Computed values

Task: estimate the r2SCAN meta-GGA result for BaCu2Si2O7 in Pnma.
Answer: elastic tensor component C11 103 GPa, elastic tensor component C12 58.9 GPa, elastic tensor component C13 78.5 GPa, elastic tensor component C22 214 GPa, elastic tensor component C23 75.1 GPa and elastic tensor component C33 143 GPa

Task: estimate the r2SCAN meta-GGA result for CuO6RuSr in C2, monoclinic.
Answer: elastic tensor component C46 -8.2 GPa

Task: estimate the r2SCAN meta-GGA result for Mn2PdPt in I4/mmm, tetragonal.
Answer: elastic tensor component C11 236 GPa, elastic tensor component C12 99.2 GPa, elastic tensor component C13 137 GPa, elastic tensor component C33 248 GPa, elastic tensor component C44 113 GPa and elastic tensor component C66 99.1 GPa

Task: estimate the r2SCAN meta-GGA result for Nb11W5 in Pm-3m, cubic.
Answer: elastic tensor component C11 312 GPa, elastic tensor component C12 165 GPa and elastic tensor component C44 27.0 GPa

Task: estimate the r2SCAN meta-GGA result for Ga2La4N in C2/m, monoclinic.
Answer: elastic tensor component C11 63.0 GPa, elastic tensor component C12 37.5 GPa, elastic tensor component C13 45.7 GPa, elastic tensor component C22 77.4 GPa, elastic tensor component C23 44.8 GPa and elastic tensor component C33 87.4 GPa

Task: estimate the r2SCAN meta-GGA result for Ga2Ir4MgNi in P4/mmm, tetragonal.
Answer: elastic tensor component C11 404 GPa, elastic tensor component C12 126 GPa, elastic tensor component C13 173 GPa, elastic tensor component C33 342 GPa, elastic tensor component C44 138 GPa and elastic tensor component C66 86.0 GPa

Q: What does r2SCAN meta-GGA give for Cu2LaZn in P63/mmc, hexagonal?
A: The elastic tensor component C11 is 139 GPa, the elastic tensor component C12 is 64.8 GPa, the elastic tensor component C13 is 49.7 GPa, the elastic tensor component C33 is 95.8 GPa and the elastic tensor component C44 is 22.6 GPa.

Task: estimate the r2SCAN meta-GGA result for BaO4SnSr in Cmcm, orthorhombic.
Answer: elastic tensor component C44 51.6 GPa, elastic tensor component C55 80.8 GPa and elastic tensor component C66 45.6 GPa

Task: estimate the r2SCAN meta-GGA result for CuHfPdZr in Amm2, orthorhombic.
Answer: elastic tensor component C11 211 GPa, elastic tensor component C12 123 GPa, elastic tensor component C13 116 GPa, elastic tensor component C22 170 GPa, elastic tensor component C23 108 GPa and elastic tensor component C33 221 GPa

Q: What does r2SCAN meta-GGA give for AsF7Sr in P-1, triclinic?
A: The elastic tensor component C44 is 24.1 GPa, the elastic tensor component C55 is 9.0 GPa, the elastic tensor component C66 is 14.9 GPa, the elastic tensor component C14 is 2.9 GPa, the elastic tensor component C15 is 3.0 GPa and the elastic tensor component C16 is 4.1 GPa.

Task: estimate the r2SCAN+rVV10 result for BaO2Pb2Te in P21/m, monoclinic.
Answer: elastic tensor component C11 43.1 GPa, elastic tensor component C12 22.8 GPa, elastic tensor component C13 13.3 GPa, elastic tensor component C22 92.1 GPa, elastic tensor component C23 20.1 GPa and elastic tensor component C33 54.0 GPa

Q: What does r2SCAN meta-GGA give for MnFeSi2 in P4/mmm?
A: The elastic tensor component C11 is 374 GPa, the elastic tensor component C12 is 139 GPa, the elastic tensor component C13 is 181 GPa, the elastic tensor component C33 is 432 GPa, the elastic tensor component C44 is 114 GPa and the elastic tensor component C66 is 125 GPa.

Q: What does r2SCAN meta-GGA give for AlCu4 in I4/m, tetragonal?
A: The elastic tensor component C16 is -35.8 GPa.

Task: estimate the r2SCAN+rVV10 result for As3Ba2La4N2 in I4/mmm, tetragonal.
Answer: elastic tensor component C11 112 GPa, elastic tensor component C12 59.1 GPa, elastic tensor component C13 27.9 GPa, elastic tensor component C33 96.4 GPa, elastic tensor component C44 19.7 GPa and elastic tensor component C66 48.0 GPa

Q: What does r2SCAN meta-GGA give for CHfZr in C2/m, monoclinic?
A: The elastic tensor component C44 is 128 GPa, the elastic tensor component C55 is 91.2 GPa, the elastic tensor component C66 is 26.4 GPa, the elastic tensor component C15 is 25.8 GPa, the elastic tensor component C25 is 9.3 GPa and the elastic tensor component C35 is -69.1 GPa.

Task: estimate the r2SCAN meta-GGA result for Sr11Ru10O33 in P-1.
Answer: elastic tensor component C45 3.3 GPa, elastic tensor component C46 2.6 GPa and elastic tensor component C56 2.0 GPa

Q: What does r2SCAN meta-GGA give for alpha-O2Sb?
A: The elastic tensor component C44 is 56.6 GPa, the elastic tensor component C55 is 62.9 GPa and the elastic tensor component C66 is 105 GPa.

Task: estimate the r2SCAN meta-GGA result for SrBiO3 in P21/c.
Answer: elastic tensor component C44 58.6 GPa, elastic tensor component C55 47.0 GPa, elastic tensor component C66 64.0 GPa, elastic tensor component C15 0.4 GPa, elastic tensor component C25 7.8 GPa and elastic tensor component C35 -9.8 GPa

Q: What does r2SCAN meta-GGA give for AlBaO5Ta in C2/c, monoclinic (remark: elastically unstable)?
A: The elastic tensor component C44 is -17.3 GPa, the elastic tensor component C55 is 101 GPa, the elastic tensor component C66 is 60.6 GPa, the elastic tensor component C15 is 67.9 GPa, the elastic tensor component C25 is 12.1 GPa and the elastic tensor component C35 is -25.7 GPa.

Q: What does r2SCAN meta-GGA give for CuGe4Ho2O12 in P-1, triclinic?
A: The elastic tensor component C24 is -19.6 GPa, the elastic tensor component C25 is -9.4 GPa, the elastic tensor component C26 is -3.2 GPa, the elastic tensor component C34 is -26.1 GPa, the elastic tensor component C35 is -11.1 GPa and the elastic tensor component C36 is -39.5 GPa.

Q: What does r2SCAN meta-GGA give for IrTa(PO4)3 in P1?
A: The elastic tensor component C24 is 6.1 GPa, the elastic tensor component C25 is 1.8 GPa, the elastic tensor component C26 is 0.1 GPa, the elastic tensor component C34 is 0.9 GPa, the elastic tensor component C35 is 0.6 GPa and the elastic tensor component C36 is -1.1 GPa.

Q: What does r2SCAN+rVV10 give for C12H8AgN3O3S in P-1, triclinic?
A: The elastic tensor component C11 is 16.9 GPa, the elastic tensor component C12 is 14.2 GPa, the elastic tensor component C13 is 15.5 GPa, the elastic tensor component C22 is 20.3 GPa, the elastic tensor component C23 is 16.0 GPa and the elastic tensor component C33 is 42.5 GPa.

Q: What does r2SCAN meta-GGA give for AgPt6Sn in P4/mmm, tetragonal?
A: The elastic tensor component C11 is 261 GPa, the elastic tensor component C12 is 197 GPa, the elastic tensor component C13 is 201 GPa, the elastic tensor component C33 is 263 GPa, the elastic tensor component C44 is 68.7 GPa and the elastic tensor component C66 is 58.6 GPa.

Task: estimate the r2SCAN meta-GGA result for Sc3SbSe2 in C2/c.
Answer: elastic tensor component C11 139 GPa, elastic tensor component C12 43.1 GPa, elastic tensor component C13 58.4 GPa, elastic tensor component C22 137 GPa, elastic tensor component C23 57.8 GPa and elastic tensor component C33 121 GPa